PBE+D3 gives SrLaGaO4 (I4mm) (+0.75% biaxial strain in the (110) plane) (remark: doubtful) a hole effective mass (harmonic mean over directions) of 2.449 m_e.
PBEsol predicts that Si₃GeN₄SeO (P1, No. 1) (biaxial ε∥ = +0.75%, (100) plane) (remark: doubtful) has an electron effective mass m* of 0.44 m_e.